Si(nPr)(OMe)3 adsorbed on bare Mo(110), coverage 0.65 per nm², reacted: split into SiC5H13O2 (on Mo) and CH3O (on Mo), 1 Si-O bond opened / vdW-DF2 (remark: the same calculation in r2SCAN+rVV10 missed its lab check; other products may be lower) / adsorption energy of the reacted state relative to the gas-phase molecule (negative if exothermic) -1.35 eV
elementary step AlH₂Cl* → AlH₂* + Cl* on the Al-terminated (110) surface of γ-TiAl / rev-vdW-DF2 / transition-state Al–Cl bond length for the bond being broken 3.08 Å / imaginary frequency of the transition state (magnitude, rigid slab) 73 1/cm / q_ads(TS), net Bader charge -1.39 e / ZPE correction to the forward barrier -0.05 eV
cubic Cu (copper) [Fm3̄m], exchange of a solute W atom with a neighboring Cu vacancy, jump vector (0, 0.5, 0.5) in fractional coordinates, jump length 2.53 Å / DFT (r2SCAN) (remark: not checked against measurements) / saddle-point energy relative to the initial state 0.86 eV
RuO/Ru(101̄5) / optB88-vdW//rev-vdW-DF2 (remark: the same calculation in rev-vdW-DF2 missed its lab check) / ΔEf (vs. Ru(s), H₂O(g), H₂(g)) -0.40 eV
additional Cl atom in a-Ti₃₅Si₂₂N₄₃, mean over sampled cells, zero-point vibrations neglected / DFT (r2SCAN) (remark: not checked against measurements; a most stable site has a host atom moved to another place, and a lower one may have been missed; the glass itself settled at a site, which makes this unsure; a learned potential made the glass) / absorption energy per atom at the most stable site relative to Cl₂ gas -1.57 eV
dissociative ionization of gaseous SrF by electron impact to form Sr⁺ + F + 2 e⁻ / r²SCAN-D4//ωB97X-D3(BJ) (remark: not checked against measurements) / thermodynamic threshold energy at 0 K 11.30 eV
added K atom in a-SiBCN (8% H), charge state +1, EF at midgap, averaged over the lowest-energy site of each cell / HSE06 on r²SCAN geometries (remark: not checked against measurements; the glass is a bond-switching model; the guest binds to a flaw of the glass in some cells; the glass settled further in some cells) / E_sol (ref. free K atom) -2.47 eV
beta1-NiZn [P4/mmm], orientation-averaged, single crystal, diffuse surface scattering (p = 0) / RPBE + a Boltzmann size-effect model (remark: not checked against measurements; its bulk resistivity comes from a calculation that missed its lab check) / resistivity of a 5 nm wide square wire at 295 K 27.8 μΩ-cm / resistivity of a 10 nm wide square wire at 295 K 16.2 μΩ-cm / resistivity of a 20 nm wide square wire at 295 K 10.4 μΩ-cm / resistivity of a 50 nm wide square wire at 295 K 6.83 μΩ-cm
low-density amorphous InGaZnO₄ (4.75 g/cm³), O atom (neighbours Ga at 1.80 Å (which has 3 O), Ga at 1.86 Å (4 O), Zn at 2.01 Å (4 O); 2.18 Å from the defect) at an O vacancy (charge +2; the missing O was bonded to 1 In, 1 Ga and 1 Zn; nearest metals Zn at 1.9 Å, In at 2.2 Å, Ga at 2.5 Å, Ga at 3.2 Å and Ga at 3.3 Å), smeared by 1 eV, energy axis anchored to the peak position measured for ZnO / LAK with a full core hole on r²SCAN geometries (remark: such values missed their lab check; a learned potential made the glass) / photon energy at which the O K-edge absorption cross section first reaches 0.25 Mb 532.09 eV / centroid energy of the O K-edge absorption spectrum between 528 and 548 eV 538.46 eV / oxygen K-edge absorption peak energy (1st of 2 peaks) 533.8 eV / absorption peak position E_peak at the O K edge (peak 2 of 2) 537.5 eV
gas-phase dissociation ReMe → Re + CH3 / B2GP-PLYP-D3(BJ)//ωB97X-D3(BJ) (remark: not checked against measurements) / bond dissociation energy D_0 2.06 eV
Ge (germanium) [Fd3̄m], ordered alloy formed by replacing 1 out of every 2 Ge atoms with Si, neutral GeSi supercell, space group F4̄3m, uniaxial tension along [111], all other stress components relaxed / DFT (r2SCAN) / transverse strain perpendicular to the loading direction and to [11̄0] at 1% tensile strain -0.1 % / transverse strain perpendicular to the loading direction and to [11̄0] at 2.5% tensile strain -0.3 % / transverse strain perpendicular to the loading direction and to [11̄0] at 5% tensile strain -0.6 % / transverse strain perpendicular to the loading direction and to [11̄0] at 7.5% tensile strain -0.8 % / transverse strain perpendicular to the loading direction and to [11̄0] at 10% tensile strain -1.0 % / transverse strain perpendicular to the loading direction and to [11̄0] at 12.5% tensile strain -1.1 %
hydroxylated (101) face of α-cristobalite (SiO₂) bearing 4.9 Q³ silanols per nm², etch step (*O)3GeF + HF(g) + H2O(g) → (*O)2GeF2 + *OH + H2O(g) (HF breaking the Ge-O back bond, with H2O as the proton's relay; Ge in place of the reacting Si atom), cell area 1.63 nm² / r²SCAN+rVV10 (remark: the saddle covers only a later part of the step; charges from the smooth valence density) / transition-state Bader charge q of the reacting germanium atom 2.63 e / transition-state Bader charge q of the reacting fluorine atom -0.72 e
pristine RuAl (110) facet, surface Ru atom (bonded to 6 Al and 4 Ru, and to N of the adsorbate; 0.2 Å above the adsorbate-free surface's top heavy atom) beside intact adsorbed N2, coverage = 1.00/nm2 / PBEsol ΔSCF on r²SCAN+rVV10 geometries (remark: its lab check passed, but had no case like this) / Ru 3d5/2 chemical shift referenced to the substrate's own Ru 3d5/2 line 0.41 eV
the reaction H2O* → OH* + H* on Si-terminated tetragonal MoSi2(112) precovered with 14.5 O per nm², 1.24 nm² cell / optB88-vdW//rev-vdW-DF2 (remark: the same calculation in rev-vdW-DF2 missed its lab check on clean surfaces' barriers; the surface itself rearranges; the layer rearranges into a lower form than its reference; the layer has a lower arrangement that the search missed; the barrier may be too high, as the path starts above the reactants' lowest state; the layer rearranges into a higher form than its reference, and a lower one may exist; may include a further rebuilding of the surface) / reverse activation barrier from the separately adsorbed products 2.03 eV
a free-standing (-101) film of 8 cation layers cut from monoclinic (P21/c) HfO2, with 1 NH3 taken up on each face per 35 Å² cell / r²SCAN+rVV10 (remark: not checked against measurements) / surface stress fxx (x along the 5.18 Å cell edge, tensile > 0) -0.62 N/m / surface stress τ transverse to the 5.18 Å unit-cell edge (τ > 0 tensile) 3.31 N/m / magnitude of the surface shear stress along the 5.18 Å cell edge 0.68 N/m
bare monoclinic ZrO2(-111), etch step *Zr + *OH + HCl(g) → *Zr-Cl + H2O(g) (HCl turning OH into H2O; once the site has reacted with 1 HCl), 1.33 nm² cell / HSE06-D3(BJ)//r²SCAN+rVV10 (remark: not checked against measurements) / ΔE‡ relative to the adsorbed state 0.06 eV / transition-state energy vs. reactants at infinite separation -0.44 eV / reverse reaction barrier with the products still adsorbed 0.57 eV